Simulation summary

crystal	symmetry	case	experiment	method	remark	work function [eV]
PtNiCuAl3	P4mm	(110) facet, film 4.2 angstroms in thickness	-	r2SCAN	-	4.86
L12 LaTl3	Pm-3m	(111) surface, 11.1 Å film	-	PW91	-	3.48
marcasite FeTe2	Pnnm	(001) surface, 11.5 Å film	-	r2SCAN	doubtful	4.89
GaAl2	C2/m	(100) facet, film 21.1 angstroms in thickness	-	PBE	-	3.89
CoO	-	(001) slab, thickness: approx. 12 Å	-	PBEsol	not the ground state	4.41
MgLu	-	(11-20) slab, thickness: approx. 10 Å	-	PBE	-	3.25
zinc-blende TaC	-	(110) facet, film 10.2 angstroms in thickness	TaC (Fm-3m): work function = 3.93 eV (298 K)	PBEsol	-	4.07
Cu3Ga	P63/mmc	(0001) facet, film 6.4 angstroms in thickness	-	r2SCAN	-	4.79